DFT results

## Ti2Mn4Ga3C3 [C2/c]
r²SCAN results
volume: 12.0 Å³/atom

## full-Heusler VRu₂Si
r²SCAN results
volume: 12.8 Å³/atom

## RhMgTeO₆ [P3̄1c, trigonal]
r²SCAN results
volume: 11.2 Å³/atom

## SnMgCuS₄ [Imma, orthorhombic]
r²SCAN results
volume: 19.9 Å³/atom

## K2CeS3 [C2/m]
r2SCAN+rVV10 results
volume: 27.7 Å³/atom

## RbK4Pu3O12 [Im-3m]
r²SCAN results
volume: 16.7 Å³/atom

## PdIr₂Mg₈ [Immm, orthorhombic]
r²SCAN results
volume: 17.8 Å³/atom

## Ni₆MgSc₁₂ [Im3̄, cubic]
r²SCAN results
volume: 19.6 Å³/atom

## WLaGe₃ [P6₃/mmc, hexagonal]
r²SCAN results
volume: 19.8 Å³/atom

## Pd₇ScGe₂ [I4/mmm, tetragonal]
r²SCAN results
volume: 16.1 Å³/atom

## GaIr₃La₃ [Cmcm, orthorhombic]
r²SCAN results
volume: 22.8 Å³/atom

## Cs2CdCl2F2 [I4/mmm]
r2SCAN+rVV10 results
volume: 25.6 Å³/atom